First-principles data

Formula & Space group & Case & Theory & Mean surface energy γ [J/m^2] & Mean direction-averaged surface stress (tensile positive) [N/m] \\
\hline
AgGeSiP3 & Cm & (100) surface, ending in P over Ge and, on the other side, ending in P over Si & r2SCAN & 0.83 & 2.3 \\